Simulation summary

With r²SCAN, we obtain for MgRhSi in Pnma a net spin moment of 0.0 μB per atom.
Calculations on cesium tetrachlorogallate (CsGaCl<sub>4</sub>) in I4<sub>1</sub>/amd with GGA-PBE yield a net spin moment of 0.0 μB per atom.
With r²SCAN, we obtain for ScMn6GaSn5 in P-6m2 (remark: the magnetic order is undecided) a net spin moment of 0.0 μB per atom.
With HSEsol, we obtain for cadmium thiogallate (CdGa<sub>2</sub>S<sub>4</sub>) in P-42m a net spin moment of 0.0 μB per atom.